| Crystal | System | Functional | Remark | Result |
|---|---|---|---|---|
| NH₃ adsorbed on fluorinated anatase TiO₂(101), with 5.2 terminal F and 5.2 bridging F per nm² | 0.86 intact molecules per nm² | RPA@PBEsol//r2SCAN+rVV10 | not checked against measurements | adsorption energy E_ads (negative = exothermic) -0.67 eV |
| CH₃CHO adsorbed on the Ni/Si-terminated NiSi(111) surface | - | optB88-vdW//rev-vdW-DF2 | the same calculation in rev-vdW-DF2 missed its lab check | E_ads (negative if bound) -2.07 eV; formation energy w.r.t. CH₄(g) + H₂O(g) + H₂(g) 0.42 eV |
| SOCl2 adsorbed on bare NiAl(110) | coverage 1.08 per nm², intact | r2SCAN+rVV10 | this method missed its lab check; at best metastable, as a reacted form is lower in r2SCAN+rVV10 | adsorption energy E_ads (negative = exothermic) -0.38 eV |
| SiCl₄ adsorbed on silicon-terminated C54-TiSi₂(111) after deposition of 8.8 at./nm² of silicon | lateral cell area: 1.36 nm² | r2SCAN+rVV10//rev-vdW-DF2 | the same calculation in rev-vdW-DF2 missed its lab check on clean surfaces | E_ads (negative if bound) -0.38 eV; ΔE_ads relative to the clean surface (positive = weaker adsorption) 0.00 eV |